## Al1 Ni1 [Pm3̄m, no. 221], sulfur atoms randomly occupying aluminum lattice sites, Al-site fraction 24%, overall site fraction 11.8/100
PBEsol results
remark: the lattice partly rebuilt itself on relaxing; not fully relaxed
root-mean-square displacement of the atoms from their lattice sites: 0.43 Å
largest principal strain against the perfect crystal at equal volume (in any cell, uncertain by up to 2 points): 2.9 %